Calculated properties

Within DFT-LDA, tetragonal Al₃BN₂P₂ [P4̄m2] is found to have an elastic Debye temperature of 819.8 K.
Within DFT (PBEsol), monoclinic LaIn₂BiS₄ [P2/m] is found to have an elastic Debye temperature of 214.3 K.